First-principles data

the a-Al2O3–MnZr interface was studied in r²SCAN (remark: a learned potential made the glass), where its metal work function after separation from the dielectric equals 3.33 eV and its unrelaxed W_sep equals 3.05 J/m². Within r²SCAN, W3Ta on amorphous ZrO2 (remark: a learned potential made the glass) is found to have a metal work function after separation from the dielectric of 4.21 eV and an unrelaxed W_sep of 3.38 J/m². the a-HfO2–Y interface was studied in r²SCAN (remark: a learned potential made the glass), where its metal work function after separation from the dielectric equals 3.08 eV. Within r²SCAN, the a-ZrO2–Ba3Zr interface (remark: a learned potential made the glass) is found to have a metal work function after separation from the dielectric of 2.41 eV. the a-HfO2–Ta3Hf interface was studied in r²SCAN (remark: a learned potential made the glass), where its metal work function after separation from the dielectric equals 3.66 eV and its unrelaxed W_sep equals 3.32 J/m². Within r²SCAN, the a-ZrO2–Ca interface (remark: a learned potential made the glass) is found to have a metal work function after separation from the dielectric of 2.89 eV. the a-ZrO2–PdW interface was studied in r²SCAN (remark: a learned potential made the glass), where its metal work function after separation from the dielectric equals 4.42 eV and its unrelaxed W_sep equals 1.73 J/m². the a-HfO2–Fe3V interface was studied in r²SCAN (remark: a learned potential made the glass), where its metal work function after separation from the dielectric equals 4.01 eV and its unrelaxed W_sep equals 2.52 J/m². Within r²SCAN, NiSb on amorphous HfO2 (remark: a learned potential made the glass) is found to have a metal work function after separation from the dielectric of 4.51 eV and an unrelaxed W_sep of 0.210 J/m². Within r²SCAN, the a-HfO2–MoTc interface (remark: a learned potential made the glass) is found to have a metal work function after separation from the dielectric of 4.09 eV and an unrelaxed W_sep of 2.96 J/m². Within r²SCAN, the a-HfO2–Pt3W interface (remark: a learned potential made the glass) is found to have a metal work function after separation from the dielectric of 4.97 eV and an unrelaxed W_sep of 1.85 J/m². Within r²SCAN, the a-ZrO2–InNi interface (remark: a learned potential made the glass) is found to have a metal work function after separation from the dielectric of 4.10 eV and an unrelaxed W_sep of 0.474 J/m².